Simulation summary

Calculations on a Bi-on-Nb substitution (Bi<sub>Nb</sub>) in Ir1 Nb1 (P4/mmm) (1 in 16) with DFT-PBEsol yield a substitution energy E<sub>sub</sub> of 2.12 eV. Calculations on P substituting for Zn in ZnTe (F-43m) (1 in 16) with SevenNet-l3i5 (machine-learned potential) (remark: doubtful: the cell's symmetry or starting geometry may have kept it from a lower structure) yield a substitution energy E<sub>sub</sub> of 1.81 eV. Calculations on a B-on-C substitution (B<sub>C</sub>) in C1 Hf3 Sb1 (Cmcm) (1 in 6) with SevenNet-l3i5 (machine-learned potential) (remark: doubtful: it relaxed to a cell whose proportions differ from the given one's by over 8%) yield a substitution energy E<sub>sub</sub> of 0.63 eV. Calculations on S substituting for As (site 2 of 2) in Ga5N2PAs2 (R3m) (1 in 8) with MACE-MPA-0 (machine-learned potential) yield a substitution energy E<sub>sub</sub> of -0.82 eV. Calculations on an In-on-Sn substitution (In<sub>Sn</sub>) in Al3 La3 Rh1 Sn2 (P31m) (1 in 6) with PET-OMAD-S (machine-learned potential) yield a substitution energy E<sub>sub</sub> of 0.51 eV. With DFT-r2SCAN, we obtain for a Ta-on-Au substitution (Ta<sub>Au</sub>) in A15 V<sub>3</sub>Au (Pm-3n) (1 in 8) a substitution energy E<sub>sub</sub> of -0.05 eV. With PET-OMat-S (machine-learned potential), we obtain for B substituting for Si (site 6 of 6) in Si2CGe (Pmm2) (1 in 24) a substitution energy E<sub>sub</sub> of -0.73 eV. With MACE-MPA-0 (machine-learned potential), we obtain for a Si-on-B substitution (Si<sub>B</sub>) (next to 1 As and 3 P) in As3 B7 P2 Sb2 (R3m) (1 in 28) a substitution energy E<sub>sub</sub> of 0.55 eV.